DFT results

compound, case, method, remark, increase in infrared intensity per cell (equivalent single line of the same height) [km/mol]
α-cristobalite SiO2(101) surface with 4.9 single silanol groups per nm², "gain peak (mostly the antisymmetric C-H stretch of CH3 bonded to C) in the infrared difference spectrum (after less before, reacting groups only, field normal to the surface, 20 cm-1 line width) of the step O-H* + SiMe3(NEt2) → O-SiMe2(NEt2)* + CH4, 1.6 nm² surface cell", r2SCAN+rVV10, not checked against measurements; the product may have lower forms, 25